Task: estimate the HSE result for inverse spinel magnesium gallium oxide (Imma, orthorhombic).
Answer: volume 10.1 Å³ per atom

Q: What does anisotropic Eliashberg theory in PBEsol, with spin-orbit coupling give for ThBi (Fm-3m, cubic)?
A: The superconducting temperature by anisotropic Eliashberg theory, with spin-orbit coupling is 0.2 K.